Calculated properties

Compound, Space group, Case, Method, Remark, Result
La5AuSn2, Pbam, -, OFR2, doubtful: it includes the strain energy of another functional's geometry, formation energy -0.75 eV/atom
tetragonal barium copper oxide (BaCuO2), "P4/mmm, No. 123", -, DFT-r2SCAN, -, density of states within about 0.4 eV of the Fermi level 0.201 states/eV per atom; shear modulus (Hill average) 61.61 GPa; Young's modulus (Hill average) 156.1 GPa; elastic constant C11 204.5 GPa; elastic constant C12 100.4 GPa; elastic constant C13 57.06 GPa
monoclinic intermetallic LaPd, "P21/m, No. 11", -, DFT-HSE06, -, density of states within about 0.4 eV of the Fermi level 0.621 states/eV per atom
cubic intermetallic FeW3, "Fm-3m, No. 225", "Ni_{W} (next to 8 W), 1-in-24 replacement", DFT-PBEsol, -, density of states within about 0.4 eV of the Fermi level 0.811 states/eV per atom; spin polarisation near the Fermi level 24.01 %; net spin moment of the cell 14.57 μB; largest spin moment on one atom 1.828 μB
SmSF, P4/nmm, "(100) surface, 9.6 Å film", DFT-PBEsol, -, surface energy 0.71 J/m2
hexagonal vanadium gallium carbide (V2GaC), "P63/mmc, No. 194", "Ir_{Ga}, 25% Ir-doped", DFT-HSE06, -, density of states within about 0.4 eV of the Fermi level 0.380 states/eV per atom
tetragonal intermetallic Mg2YPd5, "I4/mmm, No. 139", "Zn_{Mg}, 1-in-8 replacement", DFT-r2SCAN, -, lattice constant a 4.191 Å; lattice constant c 14.87 Å; mean distance from the doped site to its 12 nearest neighbours 2.755 Å; change in volume per atom -0.714 %
AlCu, -, "(010) film, about 8 Å thick (on the ordered crystal's own axes), with Ti for the outermost Al", DFT-PBEsol, -, density of states within about 0.2 eV of the Fermi level 0.896 states/eV per atom
rhombohedral iridium palladium arsenide (IrPd3As8), "R-3, No. 148", -, N12, -, density of states within about 0.4 eV of the Fermi level 0.330 states/eV per atom
monoclinic Al1 In2 P1 Sb2, "Cm, No. 8", "Si_{Al} (next to 2 P and 2 Sb), 1-in-6 replacement", DFT-HSE06, -, calculated widest gap near the Fermi level 0.271 eV; calculated gap between filled and empty levels 0.000 eV
tetragonal intermetallic RuCoNiAl (100), "I-4m2, No. 119", 5.4-Å-thick slab, PBEsol+DMFT, -, calculated band gap 0.00 eV
hexagonal nickel chloride (NiCl2), "P63mc, No. 186", "S_{Cl} (site 2 of 2), 1-in-16 replacement", rVV10, -, net spin moment of the cell 15 μB; largest spin moment on one atom 1.486 μB